Compound; Symmetry; System; Theory; Hole eff. mass (directional harmonic avg.) [mₑ]; Strain energy [meV/atom]; Stress along the uniaxial loading direction (positive for tension) [GPa]
Ti7HfO16; P1; +2% uniaxial deformation along [001], cell otherwise fixed; DFT (PBEsol); 1.531; 3.611; 5.794